| Compound | Symmetry | Method | Formation energy per atom [eV per atom] |
|---|---|---|---|
| Rb4Y3HfS8 | R-3m, No. 166 | r2SCAN+rVV10 | -2.04 |
| Sr4Bi2Sb | I-42d, No. 122 | r2SCAN+rVV10 | -1.14 |
| Ti4Ta2Nb | P-1, No. 2 | DFT (r2SCAN) | 0.07 |
| LuMn6Sn6 | P6/mmm, No. 191 | DFT (r2SCAN) | -0.16 |
| C7H7N3O2 | Pc, No. 7 | r2SCAN+rVV10 | -0.04 |
| C2I2F4 | P21/c, No. 14 | r2SCAN+rVV10 | -1.01 |
| AgPdSbSe3 | P212121, No. 19 | r2SCAN+rVV10 | -0.27 |
| Hf2MoCo | P4/mmm, No. 123 | DFT (r2SCAN) | -0.15 |